Computed values

[r²SCAN] BaLaNi2As2 (P-3m1, No. 164): plasma energy = 3.16 eV, rms band velocity at the Fermi level = 5.04 ×10⁵ m/s, bulk resistivity × electron mean free path = 25.5 ×10⁻¹⁶ Ω m², ħω_p,min = 0.76 eV, highest plasma frequency ωp in any direction = 3.83 eV, best-axis ρλ = 17.4 ×10⁻¹⁶ Ω m²
[r²SCAN] Sc8PdZn2 (C2/m, No. 12): plasma energy = 1.87 eV, rms band velocity at the Fermi level = 1.87 ×10⁵ m/s, bulk resistivity × electron mean free path = 28.0 ×10⁻¹⁶ Ω m², ħω_p,min = 1.67 eV, highest plasma frequency ωp in any direction = 2.17 eV, best-axis ρλ = 21.9 ×10⁻¹⁶ Ω m²
[r²SCAN+rVV10] La4PtAsTe2 (P2/m, No. 10): plasma energy = 2.24 eV, rms band velocity at the Fermi level = 2.86 ×10⁵ m/s, bulk resistivity × electron mean free path = 29.5 ×10⁻¹⁶ Ω m², ħω_p,min = 1.73 eV, highest plasma frequency ωp in any direction = 2.69 eV, best-axis ρλ = 20.5 ×10⁻¹⁶ Ω m²
[r²SCAN] Sr2NiRh3Sb4 (P-4m2, No. 115): plasma energy = 4.12 eV, rms band velocity at the Fermi level = 5.05 ×10⁵ m/s, bulk resistivity × electron mean free path = 15.6 ×10⁻¹⁶ Ω m², ħω_p,min = 2.70 eV, highest plasma frequency ωp in any direction = 4.67 eV, best-axis ρλ = 12.0 ×10⁻¹⁶ Ω m²